Calculated properties

Crystal, Symmetry, Method, E_f [eV atom⁻¹]
TiPtO4, I41md, r2SCAN meta-GGA, -2.0
Ni2PdPtSi2, P4mm, LAK, -0.6